Formula  System  Theory  Remark  Result
methylated a-SiO2 slab modeling SiOCH, bearing 2.8 Si-CH3 groups and 1.4 OH groups per nm²  methanethiol adsorbed, 1.45 nm² cell, gas at 10 Pa  transition-state theory on ωB97M-V//r2SCAN+rVV10  not checked against measurements; one patch of a glass that a learned potential made; the slab may have a lower form  log10 of the equilibrium fractional coverage by the intact molecule at 250 °C, ignoring reactions -6.9
amorphous SiOC (9 at.% C, no H, modeled as Si42C10O64)  reaction Si-C + NH3 → Si-NH2 + H-C of one molecule with one Si-C bond, at one 2.05 Å bond picked for a low transition state, with the attacked Si bonded to 2 O and 2 C, and the leaving C to 4 Si at angles of 100°, 101° and 113° to the bond  r2SCAN+rVV10  this method missed its lab check on reaction energies; the glass is a bond-switching model  ΔG of reaction at 25 °C, 1 bar per gas 0.16 eV; ΔG of reaction at 400 °C, 1 bar per gas 0.81 eV; ΔG of reaction at 900 °C, 1 bar per gas 1.65 eV
baddeleyite-type HfO2  H_i–Zr_Hf pair, net spin 1 μB at charge 0 and 0 μB at charge -1, in a metastable form at charge 0  DD-r2SCAN + one-dimensional multiphonon theory with HSE06 coupling  one charge is never the lowest (negative U); the host also self-traps holes; other routes probably dominate; near or past the s-wave limit, so it only shows fast capture; depends on where the coupling is taken; such values missed their lab check badly, and real capture can be far faster  direct multiphonon hole capture cross-section at 300 K, charge state -1 7.6e-18 cm²
an N dangling bond (backed by three Ga) near the interface of Al2SiO5 on GaN(0001)  1.0 Å into the GaN from interface 2, the N face, (000-1), of GaN against Al2SiO5, total charge 0, reaction: N• + H2 → N-H + H  HSE06 + transition-state theory with a kT/h prefactor  one path at one site in one model; not checked against measurements  log10 of the ZPE-corrected forward rate constant in s⁻¹ at 125 °C 10.6; log10 of the ZPE-corrected forward rate constant in s⁻¹ at 400 °C 11.8; log10 of the ZPE-corrected reverse rate constant in s⁻¹ at 125 °C 5.0; log10 of the ZPE-corrected reverse rate constant in s⁻¹ at 400 °C 8.5